[r2SCAN+rVV10] tetragonal MgCd2ZnTe4 [I-4]: percent change in lattice parameter a per 1% change in volume = 0.34, percent expansion of the c axis for 1% volume expansion = 0.32
[r2SCAN+rVV10 and HSE06] orthorhombic Mg3MnSe4 [Pmn21]: static dielectric constant = 7
[r²SCAN] IrMoO6 [P21/c]: density of states at the Fermi level with spin-orbit coupling = 0.21 per eV per atom
[r2SCAN+rVV10] orthorhombic MgTe [Pmmn]: specific heat at constant volume at 298 K = 0.309 J g⁻¹ K⁻¹